Computed values

Q: What does CCSD(T)//ωB97X-D3(BJ) give for the gas-phase dissociative electron attachment e⁻ + LaH(NHMe)2 → La(NHMe)2 + H⁻ (remark: not checked against measurements)?
A: The 0 K thermochemical threshold energy is 2.13 eV.

Q: What does r²SCAN give for the noncentrosymmetric orthorhombic Pca2₁ polymorph of HfO2 ((001) thin film, -1% biaxial misfit strain, collective polarization reversal with the roles of the polar and spacer layers interchanged) (remark: not checked against measurements)?
A: The energy barrier to polarisation reversal, ΔEb is 88.6 meV per formula unit and the ferroelectric polarization Ps along c, half of the total reversal 2P_s is 55.4 μC cm⁻².

Q: What does transition-state theory on optB88-vdW//r2SCAN+rVV10 give for the reaction O-H* + Ru(dmbd)(CO)3 → O-Ru(CO)3(dmbd·H)* (Ru(dmbd)(CO)3 = tricarbonyl(2,3-dimethylbutadiene)ruthenium) at a full inhibitor layer of butylphosphonic acid (bound by BuPO3H2 + OH* → PC4H10O3* + H2O; 3.4 per nm²) on a-SiO2 with an OH site density of 4.1 sites/nm² (lateral cell area 1.45 nm², under 10 Pa of gas) (remark: not checked against measurements; from a constrained structure, not a true saddle; one patch of a glass that a learned potential made; the final products' energy is unknown; the slab has a lower form; with estimated vibrations)?
A: The lg(r_net / s⁻¹) per site, competing pathways excluded, T = 150 °C is -53.5, the lg(r_net / s⁻¹) per site, competing pathways excluded, T = 250 °C is -43.5 and the lg(r_net / s⁻¹) per site, competing pathways excluded, T = 350 °C is -36.6.

Task: estimate the PBE0-D3(BJ)//ωB97X-D3(BJ) result for the gas-phase dissociative electron attachment e⁻ + ZrCl2 → ZrCl⁻ + Cl (remark: not checked against measurements).
Answer: 0 K thermochemical threshold energy 4.32 eV

Task: estimate the optB88-vdW//rev-vdW-DF2 result for the surface reaction cyclo[CH(SiCl)CHCHCHCH]* → (C5H5)* + SiCl* over the Si-terminated (111) plane of NiSi2 (remark: not checked against measurements).
Answer: energy of reaction with all species adsorbed separately 0.30 eV

Task: estimate the DFT-LDA result for vacancy-compensated Ca-doped Pca2₁ ZrO2, Ca on 3.12% of cation sites and vacancies on 1.56% of O sites (one Zr31CaO63 quasi-random supercell as a single-domain (001) film, equibiaxial strain of 0%, Voigt axes set with 1 on the long axis and 3 on the polarization vector counted from the fluorite structure) (remark: not checked against measurements).
Answer: stiffness tensor element c44 82 GPa, stiffness tensor element c55 84 GPa and stiffness tensor element c66 117 GPa

Q: What does PBE0-D3(BJ)//ωB97X-D3(BJ) give for the reaction GeBrI2(g) + e⁻ → GeBrI(g) + I⁻(g) (remark: not checked against measurements)?
A: The 0 K thermochemical threshold energy is -1.83 eV.

Q: What does DFT-LDA give for the Ruddlesden-Popper form of Ba2TiO4 (epitaxial (001) film, 0% in-plane biaxial strain, I4/mmm symmetry) (remark: not checked against measurements)?
A: The strain energy E_strain relative to the zero-stress cell is 0.0 meV per formula unit and the mean biaxial stress (negative if compressive) is 0.0 GPa.